Calculations on Ti3Dy2O9 in Pnma, No. 62 with r²SCAN yield a D_calc of 6.11 g/cm^3 and a decomposition energy ΔE_d (compound minus competing phases) of 30 meV/atom. Calculations on ZrInCl4F in C2/m, No. 12 with r2SCAN, of the electrons alone, at long wavelengths yield a refraction index of 1.961 and a birefringence of 0.249. With r²SCAN, we obtain for TbRb3F6 in R3, No. 146 (remark: 4f levels left out) a calculated band gap of 6.93 eV. With HSE, we obtain for MgCaBr4 in R-3m, No. 166 a calculated band gap of 5.40 eV. With r2SCAN with independent particles and HSE06's gap, at long wavelengths, we obtain for SnInF3 in R3m, No. 160 a long-wavelength birefringence in the independent-particle approximation of 0.373 and a static refractive index in the independent-particle approximation of 2.04. With r²SCAN, we obtain for IrRuB4 in Pmm2, No. 25 a D_calc of 10.10 g/cm^3, a decomposition energy ΔE_d (compound minus competing phases) of 38 meV/atom, an atomisation energy per atom of 6.57 eV per atom and a total DOS at the Fermi energy of 0.38 per eV per atom. With r2SCAN+rVV10, we obtain for HgTe2O5 in P21, No. 4 a cell volume per atom of 15.7 A^3/atom. With HSE, we obtain for InScAg2S4 in R-3m, No. 166 a calculated smallest direct gap of 1.65 eV. Calculations on WB2Se3S in P3m1, No. 156 with rev-vdW-DF2 yield an enthalpy of formation of -0.40 eV per atom. Calculations on BaP in Fm-3m with r²SCAN yield a net magnetic moment μ of 0.49 μB per atom. With r2SCAN+rVV10, we obtain for thallium metaborate in P21, No. 4 a total (electronic + ionic) dielectric constant of 9.4. Calculations on MgCN2 in R3m with r²SCAN yield a D_calc of 2.02 g/cm^3, a decomposition energy ΔE_d (compound minus competing phases) of 169 meV/atom and an atomisation energy per atom of 5.31 eV per atom. Calculations on ScAg2YF12 in P-1, No. 2 with the Bethe-Salpeter equation (on r2SCAN's bands) yield a lowest singlet exciton binding energy from the Bethe–Salpeter equation of 2.851 eV, an energy offset ΔE of the lowest optically bright exciton from the lowest singlet state of 1224 meV, a total oscillator strength of the lowest bright exciton of 0.22 per nm³, a lowest bright exciton oscillator strength for optimally polarised light of 0.7 per nm³ and a ΔE_ST of 494.1 meV. With r²SCAN, we obtain for HgRbGeF7 in Cmcm, No. 63 (remark: without LO-TO splitting) a highest-frequency Γ mode without LO–TO splitting of 678 1/cm. Calculations on LiTaN2 in I41/amd with optB86b-vdW yield a net magnetic moment μ of 0.00 μB per atom. With r²SCAN, we obtain for lithium tungstate in P-1, No. 2 a net magnetic moment μ of 0.00 μB per atom.